DFT results

| compound | space group | case | theory | remark | result |
|---|---|---|---|---|---|
| C14H12N2O4 | P-1 | - | r2SCAN+D4 | - | enthalpy of formation -0.30 eV/atom |
| Ca3Ni2O5 | Cmmm | - | BEEF-vdW | doubtful: it includes the strain energy of another functional's geometry | enthalpy of formation -2.07 eV/atom |
| Zr4C2NO | P-1 | - | PBEsol | - | enthalpy of formation -1.69 eV/atom |
| SrGeCl6 | R-3m | - | r2SCAN | - | C11 8.59 GPa; C12 4.49 GPa; C13 18.20 GPa; C33 77.06 GPa; C44 12.69 GPa |
| ordered CdSn0.5Ge0.5P1.5As0.5 | P1 | - | PBEsol | - | cell volume per atom 24.3 Å³/atom |
| IrN2 | P21/c | +1% [010] uniaxial strain, lateral dimensions fixed | HSE06 | - | CBM effective mass 1.43 m₀ |
| Zr3TaGe2 | P-3m1 | - | PBEsol | - | cell volume per atom 18.4 Å³/atom |
| ordered Ga1.5Al0.5NAs | Pm | - | r2SCAN | - | enthalpy of formation -0.33 eV/atom |
| BaRh3Zn2 | P6/mmm | under biaxial strain of -1.2% in the (0001) plane | r2SCAN | doubtful: the average over energy may be far from the value at the Fermi level itself, and can even change the other way | density of states within about 0.2 eV of the Fermi energy 0.976 states/eV per atom |
| BaSr3Hf4O12 | Amm2 | - | MN12-SX | - | calculated Eg 5.62 eV |
| CdFeIr2 | Fm-3m | - | HSE06 | doubtful: it includes the strain energy of another functional's geometry | enthalpy of formation -0.01 eV/atom |
| ordered PbSe0.8Te0.2 | P63/mmc | - | r2SCAN | - | hole conductivity effective mass (directional harmonic mean) 0.353 m₀ |
| ordered CdS0.75Te0.25 | Cmmm | - | PBEsol | - | cell volume per atom 21.6 Å³/atom |
| ordered In0.375Ga0.625As | R3m | 12% unlike-species pairs, R3m ordering | WC | doubtful: it includes the strain energy of another functional's geometry | configurational energy relative to the ordered R3m structure containing 38% unlike pairs -0.619 meV atom⁻¹ |
| NiPt3S4 | Fmmm | - | N12-SX | - | calculated Eg 1.26 eV |
| Hg2NBr | P63/mmc | - | DSH+SOC | - | calculated direct gap Eg,dir 2.958 eV |